DFT results

Sr5NbV3O15 [P3m1] / PET-OMAD-S (machine-learned potential) (remark: doubtful: the cell and its end members may not have kept one structure) / ΔE_mix vs. P-3m1 Sr5Nb4O15 and P-3m1 Sr5V4O15 -9.36 meV/atom